Calculated properties

With r²SCAN, we obtain for Zn in an interstitial position in ordered Ga0.25Al0.75P (P-43m) (an ordered alloy) a Bader charge of the Zn atom in charge state +2 of 0.64 e.